Computed values

## Ir$_{6}$Ga$_{5}$Al in Immm, #71
r²SCAN results
400–700 nm absorption cross section per volume of a sphere in water in the small-particle limit: 14 μm²/μm³
700–1350 nm absorption cross section per volume of a sphere in water in the small-particle limit: 6.3 μm²/μm³

## Ca$_{2}$Pd$_{5}$Zn$_{5}$ in Pmmm, #47
r²SCAN results
400–700 nm absorption cross section per volume of a sphere in water in the small-particle limit: 25 μm²/μm³
700–1350 nm absorption cross section per volume of a sphere in water in the small-particle limit: 4.5 μm²/μm³

## La$_{6}$CP$_{2}$S$_{3}$ in C2/m, #12
r2SCAN+rVV10 results
400–700 nm absorption cross section per volume of a sphere in water in the small-particle limit: 9.3 μm²/μm³
700–1350 nm absorption cross section per volume of a sphere in water in the small-particle limit: 18 μm²/μm³

## Y$_{6}$Rh$_{5}$Pt in Cmmm, #65
r²SCAN results
400–700 nm absorption cross section per volume of a sphere in water in the small-particle limit: 25 μm²/μm³
700–1350 nm absorption cross section per volume of a sphere in water in the small-particle limit: 5.7 μm²/μm³

## Zr10Ir3Pt3 in P-62m
r²SCAN results
400–700 nm absorption cross section per volume of a sphere in water in the small-particle limit: 13 μm²/μm³
700–1350 nm absorption cross section per volume of a sphere in water in the small-particle limit: 4.4 μm²/μm³

## TmNi4P2 in #136
r²SCAN results
400–700 nm absorption cross section per volume of a sphere in water in the small-particle limit: 21 μm²/μm³
700–1350 nm absorption cross section per volume of a sphere in water in the small-particle limit: 6.3 μm²/μm³

## La$_{6}$Mg$_{23}$S in Fm$\bar{3}$m, #225
r²SCAN results
400–700 nm absorption cross section per volume of a sphere in water in the small-particle limit: 19 μm²/μm³
700–1350 nm absorption cross section per volume of a sphere in water in the small-particle limit: 3.6 μm²/μm³

## V2PdC in P63/mmc
r²SCAN results
400–700 nm absorption cross section per volume of a sphere in water in the small-particle limit: 14 μm²/μm³
700–1350 nm absorption cross section per volume of a sphere in water in the small-particle limit: 3.8 μm²/μm³

## Co$_{3}$PdSb$_{8}$ in P2/m, #10
r²SCAN results
400–700 nm absorption cross section per volume of a sphere in water in the small-particle limit: 8.3 μm²/μm³
700–1350 nm absorption cross section per volume of a sphere in water in the small-particle limit: 3.5 μm²/μm³

## Ru$_{2}$MnGa in P4/mmm, #123
r²SCAN results
400–700 nm absorption cross section per volume of a sphere in water in the small-particle limit: 11 μm²/μm³
700–1350 nm absorption cross section per volume of a sphere in water in the small-particle limit: 3.6 μm²/μm³

## CaMg$_{4}$ in I4/m, #87
r²SCAN results
400–700 nm absorption cross section per volume of a sphere in water in the small-particle limit: 14 μm²/μm³
700–1350 nm absorption cross section per volume of a sphere in water in the small-particle limit: 2.1 μm²/μm³

## Ag2ZnAlS4 in #82
r²SCAN results
400–700 nm absorption cross section per volume of a sphere in water in the small-particle limit: 3.2 μm²/μm³
700–1350 nm absorption cross section per volume of a sphere in water in the small-particle limit: 13 μm²/μm³

## Ta$_{3}$Mo$_{2}$Fe in P4/mmm, #123
r²SCAN results
400–700 nm absorption cross section per volume of a sphere in water in the small-particle limit: 12 μm²/μm³
700–1350 nm absorption cross section per volume of a sphere in water in the small-particle limit: 4.3 μm²/μm³

## Ca$_{2}$LaPd$_{9}$ in R$\bar{3}$m, #166
r²SCAN results
400–700 nm absorption cross section per volume of a sphere in water in the small-particle limit: 17 μm²/μm³
700–1350 nm absorption cross section per volume of a sphere in water in the small-particle limit: 4.5 μm²/μm³

## MoCrCo2 in P4/mmm
r²SCAN results
400–700 nm absorption cross section per volume of a sphere in water in the small-particle limit: 7.9 μm²/μm³
700–1350 nm absorption cross section per volume of a sphere in water in the small-particle limit: 3.0 μm²/μm³

## Ba$_{4}$Pd$_{3}$Au in Pmm2, #25
r²SCAN results
400–700 nm absorption cross section per volume of a sphere in water in the small-particle limit: 20 μm²/μm³
700–1350 nm absorption cross section per volume of a sphere in water in the small-particle limit: 7.6 μm²/μm³